| formula | symmetry | case | method | remark | result |
|---|---|---|---|---|---|
| rhombohedral MgBaS2O8 | R-3 | - | HSE | - | electron effective mass 0.49 m_e |
| monoclinic Ge2Si3C2 | Cm | - | GGA-PBEsol | - | density of states within about 0.4 eV of the Fermi level 0.184 states/eV per atom |
| germanium monosulfide (GeS) | - | Al incorporated on the Ge sublattice (Al_Ge) in a sheet, sublattice concentration 1/16 | HSE | doubtful | electron affinity 4.0 eV |
| PdRbF6 | - | slab cut parallel to the (11-20) plane, thickness ≈ 8 Å, indices referred to the ordered cell | WC | doubtful | work function 8.7 eV |